First-principles data

Task: estimate the r²SCAN+U result for monoclinic V2Ga2O7 [C2/c] (T = 600 K).
Answer: lattice thermal conductivity 2.1 W/(m K), isotopically pure lattice thermal conductivity 2.1 W/(m K), lattice thermal conductivity in 100 nm grains 2.0 W/(m K), lattice thermal diffusivity 0.67 mm²/s, isochoric heat capacity 3.18 MJ/(m³ K) and heat capacity weighted anharmonic linewidth percent of frequency 8.0

Task: estimate the r²SCAN+U result for double perovskite CrCa2SbO6.
Answer: mean on site force constant (Ca) 133 N/m, mean on site force constant (Cr) 330 N/m, mean on site force constant (Sb) 602 N/m and mean on site force constant (O) 209 N/m

Task: estimate the r²SCAN+SOC result for free holes in orthorhombic AgYBaTe3 [Cmcm] (remark: The undoped crystal's own electrons and holes change the coefficient by 10 μV/K or more up to 10¹⁸ per cm³ at 900 K, and the second set's often at heavier doping and lower temperature too. Those values hang on the gap, and on giving electrons and holes the same relaxation time. r2SCAN usually makes a gap too narrow. HSE06 gives these bands a gap of 1.09 eV).
Answer: highest power factor over relaxation time (with a coefficient of at least 100 microvolt per K, 300 K) 2.8 ×10¹⁰ W/(m K² s)

Task: estimate the DFT-r2SCAN result for tetragonal Nb3Si2 [P4/mbm].
Answer: highest phonon energy 58 meV